crystal; space group; system; functional; ΔE (vs. R-3m phase) [meV atom⁻¹]
6H-GeC; P63mc; started as P63mc (form 2); SevenNet-0 (machine-learned potential); -164.1